{"formula": "Mo₈Cr", "sg": "I4/mmm", "case": "+2% (001) biaxial strain, out-of-plane dimension fixed", "xc": "r2SCAN", "electronic DOS in a window of about ±0.2 eV centered on the Fermi energy [states/eV per atom]": 0.594, "average of the two in-plane principal stresses (tension taken as positive) [GPa]": 11.79}
{"formula": "TiBr₂Cl", "sg": "Ama2", "xc": "LDA+U", "electronic DOS in a window of about ±0.2 eV centered on the Fermi energy [states/eV per atom]": 1.097, "near-EF spin polarization [%]": 55.50, "maximum local spin moment [μB]": 0.219}
{"formula": "PtAgCuAl", "sg": "Pmmm", "case": "+2.25% shear deformation between [010] and [100]", "xc": "PBEsol", "electronic DOS in a window of about ±0.2 eV centered on the Fermi energy [states/eV per atom]": 0.384, "mean Fermi velocity ⟨vF⟩ [10⁵ m/s]": 6.832, "strain energy per atom [meV/atom]": 2.231, "shearing stress [GPa]": 2.179}
{"formula": "Co₃Ru", "sg": "P6̄m2", "xc": "PBEsol", "electronic DOS in a window of about ±0.2 eV centered on the Fermi energy [states/eV per atom]": 1.015, "mean Fermi velocity ⟨vF⟩ [10⁵ m/s]": 3.430, "near-EF spin polarization [%]": -20.70, "maximum local spin moment [μB]": 1.608, "magnetocrystalline anisotropy per atom (positive favours an easy axis over an easy plane) [meV/atom]": -0.062, "MCA energy density (+ easy axis, − easy plane) [MJ/m³]": -0.881}
{"formula": "B1 hafnium nitride", "case": "-1.2% [111] uniaxial strain", "xc": "WC", "electronic DOS in a window of about ±0.2 eV centered on the Fermi energy [states/eV per atom]": 0.301, "mean Fermi velocity ⟨vF⟩ [10⁵ m/s]": 10.81, "strain energy per atom [meV/atom]": 1.717, "uniaxial normal stress (compression negative) [GPa]": -3.999}
{"formula": "TaTiMoPd", "sg": "P4mm", "xc": "optB88-vdW", "electronic DOS in a window of about ±0.2 eV centered on the Fermi energy [states/eV per atom]": 0.807, "mean Fermi velocity ⟨vF⟩ [10⁵ m/s]": 3.458}
{"formula": "Sc2FeCo3", "sg": "R-3m", "case": "-1.6% biaxial strain in the (0001) plane", "xc": "PBEsol", "electronic DOS in a window of about ±0.2 eV centered on the Fermi energy [states/eV per atom]": 1.158, "near-EF spin polarization [%]": -19.27, "maximum local spin moment [μB]": 1.667, "magnetocrystalline anisotropy per atom (positive favours an easy axis over an easy plane) [meV/atom]": -0.048, "MCA energy density (+ easy axis, − easy plane) [MJ/m³]": -0.601, "orbital contribution to the magnetic moment of the most magnetic element [μB]": 0.044}
{"formula": "YTi₂S₄I", "sg": "P4/mmm", "case": "-3% isotropic strain within the (001) plane", "xc": "PBEsol", "electronic DOS in a window of about ±0.2 eV centered on the Fermi energy [states/eV per atom]": 0.551, "strain energy per atom [meV/atom]": 34.53, "average of the two in-plane principal stresses (tension taken as positive) [GPa]": -7.532}
{"formula": "La₂Mg₆SiGe", "sg": "Amm2", "xc": "SG4", "electronic DOS in a window of about ±0.2 eV centered on the Fermi energy [states/eV per atom]": 0.451}
{"formula": "URhGa", "sg": "P-62m", "xc": "LDA+SOC", "electronic DOS in a window of about ±0.2 eV centered on the Fermi energy [states/eV per atom]": 1.815, "maximum local spin moment [μB]": 1.137, "magnitude of the largest atomic orbital magnetic moment [μB]": 1.453}
{"formula": "Zr4N3", "sg": "Cmmm", "case": "+1.2% biaxial strain in the (001) plane", "xc": "r2SCAN", "electronic DOS in a window of about ±0.2 eV centered on the Fermi energy [states/eV per atom]": 0.406, "strain energy per atom [meV/atom]": 4.954, "average of the two in-plane principal stresses (tension taken as positive) [GPa]": 4.879}
{"formula": "HfTiVTe₆", "sg": "P3m1", "case": "-0.8% isotropic strain within the (0001) plane", "xc": "r2SCAN+D3(BJ)", "electronic DOS in a window of about ±0.2 eV centered on the Fermi energy [states/eV per atom]": 0.504, "near-EF spin polarization [%]": 44.33, "maximum local spin moment [μB]": 1.688, "strain energy per atom [meV/atom]": 0.929, "average of the two in-plane principal stresses (tension taken as positive) [GPa]": -0.666}
{"formula": "MgTaAg₆", "sg": "P4/mmm", "xc": "PBEsol+SOC", "electronic DOS in a window of about ±0.2 eV centered on the Fermi energy [states/eV per atom]": 0.665}
{"formula": "HfMoN₂", "sg": "P4/mmm", "case": "with the lattice vectors of TiMoN₂", "xc": "optB88-vdW", "electronic DOS in a window of about ±0.2 eV centered on the Fermi energy [states/eV per atom]": 0.575, "mean Fermi velocity ⟨vF⟩ [10⁵ m/s]": 5.346}
{"formula": "Rh3Pb2S2", "sg": "R-3m", "case": "-1.6% biaxial strain in the (0001) plane", "xc": "rVV10+SOC", "electronic DOS in a window of about ±0.2 eV centered on the Fermi energy [states/eV per atom]": 0.505}
{"formula": "RbBiH₆", "sg": "Pmmm", "case": "under 2.5 GPa", "xc": "r2SCAN+D3(BJ)", "electronic DOS in a window of about ±0.2 eV centered on the Fermi energy [states/eV per atom]": 0.181}